With ωB97X-D3(BJ), we obtain for gaseous [(TaCl5)2]⁺ (doublet, cation of: tantalum pentachloride dimer) a Ta–Ta interatomic distance of 3.858 Å and a Ta-Cl distance (min.) of 2.229 Å.